- reaction Cu(hfac)2* → Cu(hfac)* + hfac* on Al-terminated θ-CuAl2(001) precovered with 1.6 CH3CH(CH2)CH3 per nm², 1.83 nm² cell, hfac: hexafluoroacetylacetonate: optB88-vdW//rev-vdW-DF2 (remark: the same calculation in rev-vdW-DF2 missed its lab check on clean surfaces' barriers; the surface itself rearranges; an adsorbed state may be short-lived; it may split as it lands; the layer has a lower arrangement that the search missed; the saddle has no imaginary mode on a rigid slab; the top lies below the separated reactants or products) barrier height from the adsorbed reactant to the transition state -0.01 eV
- MgO, sodium–titanium defect pair (NaMg–TiMg), lowest-energy configuration for each charge state: hybrid DFT (HSE06) (remark: the supercell may bias an open shell's anisotropy; not checked against measurements) (0/-1) charge transition level above the VBM at -1.5% hydrostatic volume change 5.424 eV, (0/-1) charge transition level above the VBM at +1.5% hydrostatic volume change 5.327 eV, defect level (0/-1) above E$_{v}$ with -2% biaxial strain in the (001) plane, in the energetically preferred orientation 5.402 eV, defect level (0/-1) above E$_{v}$ with +2% biaxial strain in the (001) plane, in the energetically preferred orientation 5.282 eV, (0/-1) charge transition level above the VBM at -1% strain under uniaxial stress along [110], most favorable defect orientation 5.359 eV, (0/-1) charge transition level above the VBM at +1% strain under uniaxial stress along [110], most favorable defect orientation 5.312 eV
- Ge(111) with top-site H termination (one H per top Ge atom) and 2.4 Cl per nm² substituted for H, reaction H(surface) + HCl(g) → Cl(surface) + H2(g), surface unit cell of 1.25 nm²: HSE06//r²SCAN+rVV10 (remark: r2SCAN+rVV10 missed its lab check on metals) mean ΔE$_{rxn}$ from zero up to this coverage -0.53 eV, interval-averaged reaction energy (coverage from 0.8/nm² to the current coverage) -0.52 eV
- near-interfacial V_O center in the Al$_{2}$O$_{3}$ (amorphous)/β-Ga$_{2}$O$_{3}$($\bar{2}$01) stack, 3.1 Å from interface 1 in a-Al$_{2}$O$_{3}$, coordinated by 3 Al: TASK (remark: one site in one model; a metastable level in HSE06; the same calculation in HSE06 missed its lab check) defect transition energy (+1/0) measured upward from the top of the β-Ga$_{2}$O$_{3}$ valence band 3.80 eV
- 0.25 ML O(fcc)/Ir(111)-(2×2), surface O atom (bonded to Ir, and to Ti of the adsorbate; 0.7 Å above the adsorbate-free surface's top heavy atom) beside intact adsorbed TiF4, θ = 0.98 nm⁻²: RPBE ΔSCF on r²SCAN+rVV10 geometries (remark: its lab check passed, but had no case like this; partly dissociated, with a bond stretched by over 18%; a bond of the surface opens) O 1s binding energy (referenced to the Fermi level, calibrated to one measured line) 529.21 eV
- planar-constrained hexagonal h-AlN with 12.5% of the cations replaced by Be and 12.5% by Zr, relaxed lattice parameters and positions (zero stress), one Al$_{36}$Be$_{6}$Zr$_{6}$N$_{48}$ SQS, no configurational averaging: DFT (r2SCAN) (remark: not checked against measurements) ΔE relative to wurtzite 180.2 meV per formula unit
- wurtzite AlN (P63mc), Pt on Al's site, net spin 2 μB at charge -1 and 1 μB at charge -2: HISS (remark: this method missed its lab check) E(1−/2−) - E$_{VBM}$ 4.15 eV, E$_{CBM}$ - E(1−/2−) 2.47 eV
- α-cristobalite SiO$_{2}$(101) with a single-silanol density of 4.9 nm⁻², band of the Si-O stretch of OH bonded to Si (mixed with the symmetric N-C stretch of CH3 bonded to N; the higher in wavenumber of 2 such; 2 modes per cell) at the reacting site after the step O-H* + Mo(NMe2)4 → O-Mo(NMe2)3* + HNMe2, 1.6 nm² supercell: rev-vdW-DF2 (remark: not checked against measurements; the product may have lower forms) IR intensity per cell from the dynamic dipole normal to the surface 120 km/mol
- In adatom on Ag(111): r²SCAN+rVV10 minimum adatom–Ag distance in the ground-state adsorption geometry 2.87 Å, vertical distance above the outermost atom of the clean surface, at the minimum-energy site 2.30 Å, Bader charge at the preferred adsorption site 0.40 e, absolute Hirshfeld spin moment of the adatom at its most stable site 0.00 μB, E$_{hcp}$ − E$_{fcc}$ 0.014 eV
- amorphous gallium-zinc oxide (1:5 Ga:Zn), O atom (neighbours Zn at 1.83 Å (which has 4 O), Zn at 1.86 Å (4 O), Zn at 1.91 Å (4 O); 2.74 Å from the defect) at an O vacancy (charge +2; the missing O was bonded to 1 Ga and 2 Zn; nearest metals Ga at 2.4 Å, Zn at 2.7 Å, Zn at 2.7 Å, Zn at 2.7 Å and Zn at 2.8 Å): LAK with a full core hole on r²SCAN geometries (remark: such values missed their lab check; a learned potential made the glass) change in oxygen K-edge X-ray absorption onset energy from that of the same atom without the defect -0.28 eV, centre-of-gravity shift of the O K-edge absorption spectrum with respect to the same atom in the defect-free cell 0.14 eV
- F-decorated V_O near the interface between amorphous SiO$_{2}$ and the ($\bar{2}$01) face of β-Ga$_{2}$O$_{3}$, interface 1, 1.0 Å deep in β-Ga$_{2}$O$_{3}$: DFT (r2SCAN) (remark: one site in one model; not checked against measurements) passivation reaction energy (negative if exothermic) exchanging atoms with F2 molecules (Fermi level at mid-gap of β-Ga2O3) -5.41 eV, passivation reaction energy (negative if exothermic) from HF, releasing 1/2 H2 (Fermi level at mid-gap of β-Ga2O3) -2.59 eV
- C (Fd-3m), Al on C's site next to interstitial C, in its lowest form at each charge: DD-r²SCAN (remark: the spin is unsure) V$_{rel}$ (q = -1, E$_{F}$ = VBM) 20.6 Å^3, relaxation volume in charge state -1 with the Fermi level at the conduction band minimum 19.7 Å^3, min. slope of formation energy vs. (001) biaxial tensile strain across orientational variants of the defect, q = -1, E$_{F}$ = VBM -1274 meV/%, max. slope of formation energy vs. (001) biaxial tensile strain across orientational variants of the defect, q = -1, E$_{F}$ = VBM -685 meV/%, lowest slope of formation energy vs. tensile strain among defect orientations, uniaxial stress along [110], charge -1, Fermi level at the valence band maximum -697 meV/%, strain coefficient of the formation energy (tension positive) for uniaxial loading along [110] with free lateral relaxation, most positive over orientations, charge -1, Fermi level at E$_{V}$ -318 meV/%
- near-interfacial O_i defect in an a-HfO$_{2}$/a-InGa$_{3}$Zn$_{2}$O$_{8}$ stack, in amorphous HfO$_{2}$, 3.4 Å away from interface 2, relaxed coordination 2 × Hf + 1 × O in charge state +2 and 3 × Hf in charge state -2: hybrid DFT (HSE06) (remark: one site in one model; this method missed its lab check) Fermi contact coupling of 17O at the atom carrying the most spin, charge state +1 -42.8 MHz
- Cl-terminated Si$_{0.5}$Ge$_{0.5}$(100)-(2×1) (one Cl per dimer atom), C atom (in C5H5; bonded to H and 2 C; one of 3 alike) of reacted MgCp2 (turned into C10H10ClMg (with Cl from the slab, on Cl and Si)), θ = 0.82 nm⁻²: r²SCAN ΔSCF on r²SCAN+rVV10 geometries (remark: its lab check passed, but had no case like this; one random arrangement of the alloy; other products may be lower; less sure, as electrons probably drifted into a level that the hole pulls down) C 1s binding energy (referenced to the vacuum level of the adsorbate-free surface, calibrated to one measured line) 289.70 eV
- C on Si's site with added H near the interface of SiO2 on the polar faces of 4H-SiC, 3.8 Å into the 4H-SiC from interface 2, the C face, (000-1), of 4H-SiC against SiO2: hybrid DFT (HSE06) (remark: one site in one model; the passivant doesn't stay bonded at the defect; this method missed its lab check) thermodynamic charge-state transition energy (+1/0) measured from the valence band top of 4H-SiC 1.43 eV, thermodynamic charge-state transition energy (0/-1) measured from the valence band top of 4H-SiC 2.70 eV
- amorphous Ga-Zn oxide (Ga:Zn = 2:1), Ga atom (bonded to 4 O; 3.70 Å from the defect) at interstitial H (charge -1; as a hydroxyl; nearest metals Ga at 2.4 Å, Zn at 2.5 Å, Zn at 3.1 Å, Ga at 3.1 Å and Zn at 3.2 Å): DFT (r2SCAN) (remark: not checked against measurements; a learned potential made the glass; it may ionize in a larger cell; metals trap two of the electrons; without the cell's charged background, about 0.2 eV higher per unit of positive charge; with the core hole its sign may differ) initial-state chemical shift of the Ga 1s binding energy from its mean in the defect-free film -0.12 eV, initial-state ΔBE(Ga 1s) vs. the same atom without the defect -0.13 eV